DFT results

According to r2SCAN+D3(BJ)-ATM, Al₃TiRh₄ (No. 123) has an average volume per atom of 13.5 Å³/atom.